Computed values

Crystal; Symmetry; System; Functional; Mn nearest-neighbour distance at the dislocation core [Å]; Löwdin atomic charge of Mn at the dislocation core [e]; Hirshfeld moment on the Mn atom at the dislocation core [μB]; Separation between the most favourable binding site and the centre of the dislocation core [Å]; Voronoi excess volume of its most favourable core site before segregation [%]
Al; Fm-3m; Mn on Al's site at the 1/2⟨110⟩ edge dislocation, Burgers vector 1/2⟨110⟩, line along ⟨112⟩, glide plane (111), one defect per 9.8 Å of line; DFT (PBEsol); 2.55; 0.45; 1.14; 3.6; -2.0